DFT results

rhombohedral Ca₂TeI₂ [R3̄m, rhombohedral] was studied in r2SCAN+rVV10, where its ρ_calc equals 4.15 g/cm^3, its decomposition energy (negative if stable) equals 1 meV per atom and its E_coh equals 3.85 eV per atom.
Within r2SCAN+rVV10, monoclinic PbTeI₂ [P2₁/m, monoclinic] is found to have a ρ_calc of 5.18 g/cm^3, a decomposition energy (negative if stable) of 117 meV per atom, an E_coh of 2.56 eV per atom and a total DOS at the Fermi energy of 0.18 per eV per atom.